Computed values

With GGA-PBE, we obtain for rhombohedral Na3SbSeS3 in R3m (remark: doubtful) a me* of 0.79 m_e. Calculations on cubic Fe4C in Pm-3m (NSP calculation) with DFT-LDA (remark: doubtful) yield a mean atomic volume of 9.3 Å³/atom. With PET-MAD-S 1.6 (machine-learned potential), we obtain for TiMoGeSi3 in C2 (-2.25% biaxial strain in the (001) plane) a mean atomic volume of 13.5 Å³/atom. With PBE0@PBE, we obtain for a 2D slab of HfSn2S5Se a calculated VBM–CBM gap of 2.12 eV. Calculations on BaAl2HfO6 in P4/mmm with SevenNet-l3i5 (machine-learned potential) yield a VRH shear modulus G of 107.5 GPa, an aggregate Young's modulus Y (VRH) of 270.5 GPa, an elastic modulus C11 of 288.9 GPa, an elastic modulus C12 of 167.0 GPa, an elastic modulus C13 of 103.4 GPa and an elastic modulus C33 of 351.6 GPa. With GGA-PBE, we obtain for B1 aluminum nitride a calculated VBM–CBM gap of 4.33 eV. In the lab, AlN (hexagonal) shows a band gap of 6.2 eV (300 K, direct). Calculations on orthorhombic Pb2TiVS6 in Pmm2 ((001)-plane biaxial strain: +0.8%) with DFT-LDA yield a net magnetic moment μ of 0.09 μ_B/atom. Calculations on cubic TiMoCo4 in F-43m (+0.5% uniaxial strain parallel to [111]) with optB88-vdW yield a calculated VBM–CBM gap of 0.00 eV. With GGA-PBEsol, we obtain for tetragonal ZrCuGa2 in P4/nmm a mean atomic volume of 16.1 Å³/atom. With r²SCAN, we obtain for trigonal CdZnTe2 in P3m1 a me* of 0.11 m_e. With PET-OMAD-S (machine-learned potential), we obtain for cubic GaAl in Pm-3m an enthalpy of formation of 0.08 eV atom⁻¹. Calculations on rock-salt scandium bismuthide with GGA-PBE (remark: without LO-TO splitting) yield a highest Γ-point phonon frequency of 183 1/cm.